Computed values

crystal, space group, case, method, remark, result
NbSnSi6C4Ge4, Amm2, -, OFR2, -, D(E) averaged from about 0.4 eV below to about 0.4 eV above EF 0.354 states/eV per atom
Hf4MoSe8Te2, P3m1, -, rev-vdW-DF2, -, D(E) averaged from about 0.4 eV below to about 0.4 eV above EF 0.359 states/eV per atom
Ta-V-Cu compound TaV3Cu2, P-1, -, r²SCAN, -, D(E) averaged from about 0.4 eV below to about 0.4 eV above EF 0.852 states/eV per atom; relative energy E_rel (reference: Amm2 ordering) 2.927 meV/atom
titanium tungsten oxide Ti3WO8, Immm, -, PBEsol+U, -, D(E) averaged from about 0.4 eV below to about 0.4 eV above EF 0.334 states/eV per atom; spin polarization around the Fermi energy 44.11 %; maximum local spin moment 0.821 μB
La8P4Se2S, C2/m, -0.8% strain applied along the [010] axis, HSE12+SOC, -, D(E) averaged from about 0.4 eV below to about 0.4 eV above EF 0.364 states/eV per atom
Sc3As2Se, P63/mmc, -, mBEEF, -, D(E) averaged from about 0.4 eV below to about 0.4 eV above EF 0.317 states/eV per atom
ordered Zr0.25Ti0.75Te2, R-3m, -, LDA, doubtful, D(E) averaged from about 0.4 eV below to about 0.4 eV above EF 0.509 states/eV per atom
Au-Ag-Zn compound Au3Ag2Zn, Cmmm, -, optPBE-vdW, -, D(E) averaged from about 0.4 eV below to about 0.4 eV above EF 0.275 states/eV per atom
CrCdO6I, P-31m, -, r²SCAN, doubtful, D(E) averaged from about 0.4 eV below to about 0.4 eV above EF 0.403 states/eV per atom; spin polarization around the Fermi energy 70.80 %; relative energy E_rel (reference: P312 ordering) 329.4 meV/atom
TiSn3S4Te4, C2, -, BEEF-vdW, -, D(E) averaged from about 0.4 eV below to about 0.4 eV above EF 0.399 states/eV per atom
La-Zn-Al compound La12Zn3Al, P4/mmm, -, GGA-PBEsol, -, D(E) averaged from about 0.4 eV below to about 0.4 eV above EF 1.222 states/eV per atom
U-Os-Ga compound UOsGa5, P4/mmm, +3% biaxial strain parallel to (100), HSE12, -, D(E) averaged from about 0.4 eV below to about 0.4 eV above EF 0.271 states/eV per atom; maximum local spin moment 2.315 μB
Ca4Cu8PbGeAs6, I-42m, -, HSE03, -, D(E) averaged from about 0.4 eV below to about 0.4 eV above EF 0.230 states/eV per atom
manganese phosphide Mn3P, I-4, -, GGA-PBEsol, -, D(E) averaged from about 0.4 eV below to about 0.4 eV above EF 1.166 states/eV per atom; spin polarization around the Fermi energy -1.56 %; maximum local spin moment 0.791 μB
WSn3S7Te, Pm, -, r2SCAN+rVV10, -, D(E) averaged from about 0.4 eV below to about 0.4 eV above EF 0.205 states/eV per atom
ordered Ga4.5In1.5N, P-3m1, -, WC, -, D(E) averaged from about 0.4 eV below to about 0.4 eV above EF 0.386 states/eV per atom
CaGeTe2O8, R-3m, -, r²SCAN, -, D(E) averaged from about 0.4 eV below to about 0.4 eV above EF 0.215 states/eV per atom
Mg2Ge3ZnS6, P2/m, P = 9 GPa, r²SCAN, -, D(E) averaged from about 0.4 eV below to about 0.4 eV above EF 0.051 states/eV per atom
ordered SrMg0.25Zn0.75, I4/mmm, -, r2SCAN-L, -, D(E) averaged from about 0.4 eV below to about 0.4 eV above EF 0.790 states/eV per atom
TlInCuCl2Br2, Cmmm, -, GGA-PBEsol, "doubtful: the average over energy may be far from the value at the Fermi level itself, and can even change the other way", D(E) averaged from about 0.4 eV below to about 0.4 eV above EF 0.447 states/eV per atom
VS2 (vanadium(IV) sulfide), P63/mmc, -, LDA, -, D(E) averaged from about 0.4 eV below to about 0.4 eV above EF 0.678 states/eV per atom
Ge5Se7, C2/m, +2% strain applied along the [100] axis, WC, doubtful, D(E) averaged from about 0.4 eV below to about 0.4 eV above EF 0.299 states/eV per atom
Zr2VCo2Cu, C2/m, -, r2SCAN+rVV10, -, D(E) averaged from about 0.4 eV below to about 0.4 eV above EF 0.995 states/eV per atom
ordered Ta0.5Nb0.5, P4/mmm, -, GGA-PBEsol, -, D(E) averaged from about 0.4 eV below to about 0.4 eV above EF 1.385 states/eV per atom; relative energy E_rel (reference: Fd-3m ordering) -1.901 meV/atom